Simulation summary

A nearest-neighbor Li_Ga–Sn_Ga pair in wurtzite GaN (in the q = -1 charge state) was studied in r2SCAN, where its Bader charge of Ga (one atom 3.9 Å from the defect's centre) equals 1.60 e, its Bader charge of Ga (mean over 2 atoms 4.1 Å from the defect's centre) equals 1.61 e and its Bader charge of Ga (mean over 2 atoms 4.5 Å from the defect's centre) equals 1.61 e.